DFT results

| compound | space group | system | method | n-type Seebeck coefficient S (n = 10²⁰ cm⁻³, T = 300 K, scattering rate ∝ DOS) [μV K⁻¹] | Seebeck coefficient α at room temperature for 10²⁰ cm⁻³ hole doping with relaxation time τ ∝ 1/DOS [μV K⁻¹] |
|---|---|---|---|---|---|
| AlBeCoTi | F-43m | temperature: 300, doping: 20 | scattering in proportion to the density of states in r2SCAN | -251 | 269 |
| NbRu2Tb | Fm-3m | temperature: 300, doping: 20 | scattering in proportion to the density of states in r2SCAN with spin-orbit coupling | 3 | 3 |